Calculated properties

At the GFN1-xTB (tight binding) level, ordered Ge0.5Si0.5C [P-4m2] (ε_biax = +2% in the (100) plane, all other strains zero) shows a strain energy E_s of 13.00 meV per atom and an avg. in-plane stress (+ = tension) of 8.470 GPa.